Crystal & System & Method & Remark & Result \\
\hline
polar orthorhombic (Pca21) Hf0.5Zr0.5O2 with La on 6.25% of the cation sites and Ta on 6.25% of the cation sites & (001) film at 0% biaxial strain, one quasi-random Hf14Zr14La2Ta2O64 cell, uniform polarization reversal with oxygen crossing the cation planes, through Pbcm & HSE06 on r2SCAN+rVV10 geometries & not checked against measurements & polarisation switching barrier 170.6 meV per formula unit \\
polar o-HfO$_{2}$ co-doped on the cation sublattice with Sc (3.12%) and V (3.12%) & stress-free, one quasi-random Hf30ScVO64 cell, uniform polarization reversal with oxygen crossing the cation planes, through Pbcm & r²SCAN & not checked against measurements & polarisation switching barrier 173.1 meV per formula unit; energy of the switched state referenced to the as-built state, dopants staying on the same sites -1.0 meV per formula unit; switched charge density along c divided by two (P$_{s}$) 73.6 μC/cm2 \\
vacancy-compensated Sr-doped Pca2₁ HfO$_{2}$, Sr on 6.25% of cation sites and vacancies on 3.12% of O sites & (001) film at 0% biaxial strain, one quasi-random Hf30Sr2O62 cell, uniform polarization reversal through the tetragonal structure & PBEsol & not checked against measurements; the tetragonal structure is distorted & polarisation switching barrier 66.3 meV per formula unit; energy of the switched state referenced to the as-built state, dopants staying on the same sites 59.4 meV per formula unit; switched charge density along c divided by two (P$_{s}$) 41.4 μC/cm2 \\
wurtzite GaN co-doped with Mg (16.7% of cation sites) and Ti (16.7% of cation sites) & (0001) film at +2% biaxial strain, one quasi-random Ga32Mg8Ti8N48 cell, uniform polarization reversal through the layered hexagonal structure & HSE06 on r2SCAN+rVV10 geometries & not checked against measurements & polarisation switching barrier 279.7 meV per formula unit \\
polar orthorhombic (Pca21) HfO2 with Ca on 6.25% of the cation sites and compensating vacancies on 3.12% of the O sites & (111) film at 0% biaxial strain, one quasi-random Hf30Ca2O62 cell, uniform polarization reversal with the polar and spacer layers swapping roles & r2SCAN+rVV10 & not checked against measurements & polarisation switching barrier 68.8 meV per formula unit; energy of the switched state referenced to the as-built state, dopants staying on the same sites 44.3 meV per formula unit; switched charge density along c divided by two (P$_{s}$) 46.9 μC/cm2; out-of-plane spontaneous polarisation 27.2 μC/cm2 \\
wurtzite GaN co-doped with Sr (4.17% of cation sites) and Sn (4.17% of cation sites) & stress-free, one quasi-random Ga44Sr2Sn2N48 cell, lowest unconstrained path found for polarization reversal in 48 formula units & r²SCAN & not checked against measurements & polarisation switching barrier 98.5 meV per formula unit \\
polar orthorhombic (Pca21) Hf0.75Zr0.25O2 with Gd on 6.25% of the cation sites and compensating vacancies on 1.56% of the O sites & stress-free, one quasi-random Hf23Zr7Gd2O63 cell, uniform polarization reversal through the tetragonal structure & LDA & not checked against measurements; the tetragonal structure is distorted & polarisation switching barrier 50.2 meV per formula unit; energy of the switched state referenced to the as-built state, dopants staying on the same sites 20.4 meV per formula unit; switched charge density along c divided by two (P$_{s}$) 51.4 μC/cm2 \\
wurtzite GaN co-doped with Be (8.33% of cation sites) and Hf (8.33% of cation sites) & stress-free, one quasi-random Ga40Be4Hf4N48 cell, uniform polarization reversal through the layered hexagonal structure & PBEsol & not checked against measurements & polarisation switching barrier 348.2 meV per formula unit; energy of the switched state referenced to the as-built state, dopants staying on the same sites -5.1 meV per formula unit; switched charge density along c divided by two (P$_{s}$) 129.9 μC/cm2 \\
HfO$_{2}$:Ti (Pca2₁, Ti on 12.5% of cation sites) & (001) film at 0% biaxial strain, one quasi-random Hf28Ti4O64 cell, uniform polarization reversal with the polar and spacer layers swapping roles & r2SCAN+rVV10 & not checked against measurements & polarisation switching barrier 43.9 meV per formula unit; energy of the switched state referenced to the as-built state, dopants staying on the same sites -0.2 meV per formula unit; switched charge density along c divided by two (P$_{s}$) 53.9 μC/cm2 \\
wurtzite AlN co-doped with Li (2.08% of cation sites) and Si (4.17% of cation sites) & stress-free, one quasi-random Al45Si2LiN48 cell, lowest unconstrained path found for polarization reversal in 48 formula units & HSE06 on r2SCAN+rVV10 geometries & not checked against measurements & polarisation switching barrier 84.8 meV per formula unit \\
polar orthorhombic (Pca21) ZrO2 & (101) film at +1% biaxial strain, uniform polarization reversal with oxygen crossing the cation planes, through Pbcm & HSE06 on r2SCAN+rVV10 geometries & not checked against measurements & polarisation switching barrier 183.4 meV per formula unit \\
wurtzite AlN co-doped with Zn (4.17% of cation sites) and Ge (4.17% of cation sites) & stress-free, one quasi-random Al44Zn2Ge2N48 cell, uniform polarization reversal through the layered hexagonal structure & PBEsol & not checked against measurements & polarisation switching barrier 222.0 meV per formula unit; energy of the switched state referenced to the as-built state, dopants staying on the same sites 1.7 meV per formula unit; switched charge density along c divided by two (P$_{s}$) 134.3 μC/cm2 \\